Computed values

compound  symmetry  system  theory  remark  result
WSTe  R3m  two-dimensional structure, 3 monolayers  MACE-MPA-0+D3(BJ) (machine-learned potential)  -  energy of cleavage 0.80 J m⁻²
BiCrS2Br2  Pmm2  sheet, 1 layer  LDA  doubtful  vacuum work function 6.17 eV
TaNbC2  C2/m  (010) surface, 7.9 Å film  PBEsol  -  avg. NN distance r<sub>NN</sub> 2.138 angstrom; film thickness measured between the outermost atomic centers 6.313 angstrom; shortest interatomic distance 2.070 angstrom
beta-Si<sub>3</sub>N<sub>4</sub>  P6<sub>3</sub>/m  neutral N-site vacancy (V<sub>N</sub>) (site 1 of 2), 28-atom supercell  optB88-vdW  -  total magnetic moment per cell 0.999 Bohr magnetons; largest on-site spin moment 0.104 Bohr magnetons